We ran GGA-PBEsol on ordered Sn0.875Si0.125 (Cm, No. 8) (-1.5% biaxial strain parallel to (001)) and found that its longest Si–neighbour distance in the first coordination sphere is 2.662 Å and its strain perpendicular to the (001) plane is 1.234 %.
When TiZr2Ta5Si4 (Cmm2, No. 35) (-1% uniaxial strain parallel to [010]) is calculated with r²SCAN, the longest Si–neighbour distance in the first coordination sphere is 2.699 Å and the avg. transverse strain εT is 0.252 %.
When Li2BeSiO4 (C2221) is calculated with GGA-PBEsol, the longest Si–neighbour distance in the first coordination sphere is 1.649 Å.
When CoPdSi2 (P2_1, No. 4) (-3% uniaxial strain parallel to [010]) is calculated with GGA-PBEsol, the longest Si–neighbour distance in the first coordination sphere is 3.022 Å and the avg. transverse strain εT is 1.176 %.